the Σ9 (110)/(-7-78)[1-10] asymmetric tilt grain boundary in bcc Ta by r²SCAN (remark: may depend on the cell's size) → radius of the largest empty sphere, measured to the nearest atom center 2.18 angstrom